Within r2SCAN+rVV10, the reaction S(g) → S(surface) on S/Au(100) with 0.7 S atoms nm⁻² adsorbed on the originally clean surface (1.34 nm² surface cell) (remark: this method missed its lab check) is found to have a mean reaction energy (from zero up to this coverage) of -3.92 eV.

the reaction C2* → 2 C* on Ru/Si-terminated CsCl-type RuSi(110) precovered with 12.3 Si per nm² (surface cell area 0.97 nm²) was studied in harmonic transition-state theory on r2SCAN+rVV10//rev-vdW-DF2 (remark: the same calculation in rev-vdW-DF2 missed its lab check on clean surfaces' barriers; the surface itself rearranges; the saddle has no imaginary mode on a rigid slab), where its log10 of the forward rate constant in s⁻¹ (200 °C) equals -3.1, its log10 of the forward rate constant in s⁻¹ (300 °C) equals -0.3 and its log10 of the forward rate constant in s⁻¹ (400 °C) equals 1.7.

the reaction SiF2* → SiF* + F* on Pt(111) was studied in RPBE//rev-vdW-DF2, where its activation barrier from the adsorbed reactant equals 1.73 eV and its energy of the transition state relative to the gas-phase reactant equals -1.03 eV.

the ligand-exchange pathway from Pt(CH2CHCH2)2 + GeH4 to PtH(CH2CHCH2) + GeH3CH2CHCH2 in the gas phase was studied in PBE0-D3(BJ)//ωB97X-D3(BJ) (remark: not checked against measurements), where its transition-state enthalpy at 298 K (relative to the separated reactants, singlet path, step 2 of 2) equals 70.1 kJ/mol.

Within optB88-vdW//rev-vdW-DF2, IrF/IrSi(011) (b < a < c setting, Si-terminated) with 5.1 F/nm² preadsorbed (surface cell area 1.57 nm²) (remark: the same calculation in rev-vdW-DF2 missed its lab check on clean surfaces; the surface itself rearranges) is found to have a formation energy (against Ir(s), HF(g) and H2(g)) of 0.78 eV and a change in adsorption energy from the clean surface (positive if weaker) of 0.32 eV.

Carbon interstitial migration in molybdenum phosphide (P-6m2) was studied in r²SCAN (remark: not checked against measurements), where its migration barrier for diffusion in three dimensions (without zero-point energy) equals 1.80 eV and its migration barrier for diffusion in three dimensions (with zero-point energy) equals 1.79 eV.

gaseous GeF4(PH3) (name: tetrafluoro(phosphine)germanium) was studied in G0W0@ωB97X-D3(BJ)//ωB97X-D3(BJ) (remark: not checked against measurements), where its binding energy of occupied level 9 (counted from the highest, with levels of like energy grouped) equals 20.1 eV, its binding energy of occupied level 10 (counted from the highest, with levels of like energy grouped) equals 22.8 eV, its binding energy of occupied level 11 (counted from the highest, with levels of like energy grouped) equals 36.4 eV and its binding energy of occupied level 12 (counted from the highest, with levels of like energy grouped) equals 37.3 eV.

Within transition-state theory on rev-vdW-DF2//r2SCAN+rVV10, the reaction Zn(CH3)2(g) → ZnCH3* + CH3* (dissociative adsorption; ZnCH3 goes to the Sb atom and CH3 to the Ga atom) at two bonded surface atoms (bare Ga and bare Sb) on bare GaSb(110) (1.58 nm² surface cell) (remark: r2SCAN+rVV10 missed its lab check on barriers) is found to have a log10 of the rate of crossing the barrier in s⁻¹ (from the gas at 1 Torr, per free site, 400 °C) of 2.4, a log10 of the rate of crossing the barrier in s⁻¹ (from the gas at 1 Torr, per free site, 550 °C) of 2.3, a log10 of the rate of crossing the barrier in s⁻¹ (from the gas at 1 Torr, per free site, 700 °C) of 2.3, a log10 of the rate constant of crossing the barrier in s⁻¹ (from the adsorbed state, 400 °C) of 9.8, a log10 of the rate constant of crossing the barrier in s⁻¹ (from the adsorbed state, 550 °C) of 10.3 and a log10 of the rate constant of crossing the barrier in s⁻¹ (from the adsorbed state, 700 °C) of 10.6.

Within r²SCAN, an O atom (bonded to 1 In and 2 Ga at 1.84 to 2.25 Å) in amorphous In-Ga oxide (In:Ga = 2:1) (defect-free, quenched sample 4) (remark: such values missed their lab check; a learned potential made the glass) is found to have a quadrupole coupling C_Q of ¹⁷O of 4.78 MHz and a field-gradient asymmetry η of 0.79.

Within HISS, interstitial Cl in amorphous Ga-Zn-O with an Ga/Zn atomic ratio of 5/1 (site where it sits as a chloride ion in charge state -1, Cl bonded to Zn at 2.35 Å and Ga at 2.52 Å, EF at the CBM, relative to ½Cl2) (remark: a learned potential made the glass; not checked against measurements; one site in one model; includes a lasting rearrangement of the glass) is found to have a formation energy (charge -1) of -1.49 eV.

The reaction Mg-O + HF → Mg-F + H-O of one molecule with one Mg-O bond in vitreous MgAl2O4 (at one 2.01 Å bond picked for a low transition state, with the attacked Mg bonded to 5 O, and the leaving O to 2 Al and 1 Mg at angles of 98° and 151° to the bond, with the molecule beside it, before it reacts) was studied in r2SCAN+rVV10 (remark: a learned potential made the glass; other bonds change too), where its Bader charge of the attacked Mg equals 1.69 e, its Bader charge of the leaving O equals -1.62 e, its Bader charge of the molecule's F equals -0.82 e and its Bader charge of the transferred H equals 0.72 e.

A Zn atom (bonded to 4 O at 1.91 to 2.05 Å) in amorphous Ga-Zn oxide (Ga:Zn = 1:1) (defect-free, quenched sample 3) was studied in HSE06 on r2SCAN geometries (remark: such values missed their lab check; a learned potential made the glass), where its quadrupole coupling C_Q of ⁶⁷Zn equals -25.3 MHz.

Within HSE, the lithium-scandium pair (Li_Ga–Sc_Ga) in hexagonal gallium(III) nitride (charge 0, spin 1, about Cs symmetry, nucleus: Sc with 4 N at 2.02 to 2.11 Å, part of the defect, 4.61 Å from the atom with the most spin) (remark: transition-metal guests' couplings missed their lab check) is found to have an isotropic ⁴⁵Sc hyperfine coupling a of 1.59 MHz and an axial ⁴⁵Sc hyperfine coupling b (A∥ = a + 2b) of 1.24 MHz.

co-substituted antipolar Pbca-Hf0.5Zr0.5O2 with Y at a cation fraction of 12.5% and F at an anion fraction of 6.25% (fully relaxed Hf14Zr14Y4O60F4 supercell, one special quasi-random structure) was studied in GGA-PBEsol (remark: not checked against measurements), where its shortest edge of the pseudocubic cell equals 5.050 Å, its middle edge of the pseudocubic cell equals 5.112 Å and its longest edge of the pseudocubic cell equals 5.260 Å.

Within HSE06+D3(BJ), H at an interstitial site near the interface between the MoS2 monolayer and its amorphous HfO2 overlayer (amorphous HfO2 layer, 0.2 Å away from interface 1, bonded to 1 oxygen when the charge is +1 and to 1 hafnium when it is -1) (remark: one site in one model; one charge is only metastable; this method missed its lab check; includes rebonding) is found to have a mass-weighted displacement ΔQ between the charge states (+1/-1) of 9.8 amu^½ Å.

Within r2SCAN+rVV10, the band of the antisymmetric N-H stretch of weakly hydrogen-bonded NH2 bonded to Si (one mode per cell) at the reacting site after the step N-H* + Hf(NMe2)4 → N-Hf(NMe2)3* + HNMe2 on β-Si3N4(10-10) with surface densities of 4.5 nm⁻² for NH2 and 4.5 nm⁻² for NH (cell area 1.3 nm²) (remark: such values missed their lab check in r2SCAN+rVV10; the product may have lower forms; rough for a hydrogen-bonded group) is found to have an anharmonic wavenumber (Morse estimate) of 3360 cm-1.

the reaction Si2H6* → SiH3SiH2* + H* on Ni/Si-terminated NiSi(111) precovered with 1.9 (Cp) per nm² (1.54 nm² cell) was studied in optB88-vdW//rev-vdW-DF2 (remark: the same calculation in rev-vdW-DF2 missed its lab check on clean surfaces' barriers; getting through the layer probably has a higher barrier), where its activation barrier from the adsorbed reactant equals 0.22 eV, its reverse activation barrier from the separately adsorbed products equals 1.58 eV and its energy of the transition state relative to the gas-phase reactant equals -0.36 eV.

Within harmonic transition-state theory on optB88-vdW//rev-vdW-DF2, the reaction Al(N(CH3)2)2I* → Al(N(CH3)2)2* + I* on Al/Cu-terminated θ-CuAl2(101) (remark: the same calculation in rev-vdW-DF2 missed its lab check on barriers) is found to have a log10 of the forward rate constant in s⁻¹ (200 °C) of 7.1, a log10 of the forward rate constant in s⁻¹ (300 °C) of 8.1, a log10 of the forward rate constant in s⁻¹ (400 °C) of 8.9, a log10 of the backward rate constant in s⁻¹ (300 °C, per site at unit coverages) of 10.3 and a log10 of the reaction probability per collision from the gas (300 °C) of 0.0.

A boron-on-selenium substitution (B_Se) in paraguanajuatite (bismuth(III) selenide) (Wyckoff 3a site with 6 Bi neighbours, mean distance 3.07 Å, under the most favourable growth conditions, Δμ_B = -0.02 eV and Δμ_Se = -0.73 eV relative to the elemental phases) was studied in r2SCAN+rVV10 with HSE06 band edges (remark: an unsure finite-size correction; not checked against measurements), where its formation energy with Fermi level at valence band top (charge +5) equals 0.48 eV and its formation energy with Fermi level in mid gap equals 2.50 eV.

Within GGA-PBEsol, the band of the symmetric C-H stretch of CH3 bonded to Si (2 modes per cell) at the reacting site after the step SiMe3Cl → SiMe3* + Cl* on clean (0001) face of α-phase Al2O3 (cell area 1.4 nm²) (remark: such values missed their lab check in r2SCAN+rVV10; other bonds also changed, which the equation doesn't show; the product may have lower forms) is found to have a harmonic wavenumber (intensity-weighted mean) of 2946 cm-1.

S-doped layered hexagonal Zn0.67Mg0.33O, held flat, with S on 4.17% of anion sites (fully relaxed Zn32Mg16O46S2 supercell, one special quasi-random structure) was studied in LDA (remark: not checked against measurements), where its lattice constant a equals 3.420 Å and its lattice constant c equals 4.381 Å.

Zn impurity at the Σ5 (310)[001] symmetric tilt grain boundary in face-centered cubic Al (A = 1.01 nm² per solute) was studied in r²SCAN (remark: this method missed its lab check), where its segregation energy from a substitutional site in bulk Al (negative if bound) (most stable site) equals -0.19 eV.

Cu on B's site in cubic BAs (net spin 1 μB at charge -1 and 0 μB at charge -2) was studied in HSE (remark: such values missed their lab check), where its emission width at 0 K (electron capture at charge -1) equals 0.12 eV and its emission width at 0 K (hole capture at charge -2) equals 0.12 eV.

A surface Si atom (bonded to 3 Si, and to Mo of the adsorbate; 1.2 Å below the adsorbate-free surface's top heavy atom) beside reacted MoO2Cl2 (split into ClMoO2 (on Si) and Cl (on Si)) on bare silicon (111) in the adatom and rest-atom (2×2) reconstruction (surface coverage 0.65 nm⁻²) was studied in r2SCAN on r2SCAN+rVV10 geometries (remark: the real surface's full reconstruction is left out; other products may be lower; less sure, as electrons probably drifted into a level that the hole pulls down), where its Bader charge of Si (with the core hole, counting its charge) equals -1.16 e.